Simulation summary

## Nb3Sb2V3 (space group R32, #155)
DFT-r2SCAN results
bulk modulus: 180 GPa